With r2SCAN on r2SCAN+rVV10 geometries, we obtain for intact adsorbed NEt3 on dehydrated a-SiO2 (strained, exposed Si sites, 1.4 free OH nm⁻²) (coverage 0.69 per nm²) (remark: one small patch, and a learned potential made the glass; the surface is metastable, as it has a lower form) an adsorbate-induced VL shift vs. the surface before adsorption of -1.16 eV. With r2SCAN on r2SCAN+rVV10 geometries, we obtain for intact adsorbed W(NtBu)2(NMe2)2 on bare α-Al2O3(0001) (coverage 0.73 per nm²) an adsorbate-induced VL shift vs. the surface before adsorption of -1.35 eV. With r2SCAN on r2SCAN+rVV10 geometries, we obtain for the adsorbed product of the step O-H* + O-Hf(MeCp)2(OMe)* → (O)2Hf(MeCp)2* + MeOH (earlier: Hf(MeCp)2Me(OMe) binds at O-H and loses Me as CH4) on hydroxylated (-111) surface of monoclinic HfO2 with 2.3 terminal and 2.3 bridging OH groups per nm² (coverage 0.76 per nm²) (remark: the product may have lower forms) an adsorbate-induced VL shift vs. the surface before adsorption of -0.76 eV. Calculations on the adsorbed product of the step N-HfCl2(NH2)* + NH3 → N-HfCl(NH2)2* + HCl (earlier: HfCl4 binds at N-H and loses Cl as HCl, then NH3 replaces the grafted group's Cl with NH2, releasing HCl) on β-Si3N4(0001) slab terminated by 6.0 NH2 and 6.0 NH per square nanometer of surface (coverage 0.67 per nm²) with r2SCAN on r2SCAN+rVV10 geometries (remark: the product may have lower forms) yield an adsorbate-induced VL shift vs. the surface before adsorption of 1.00 eV.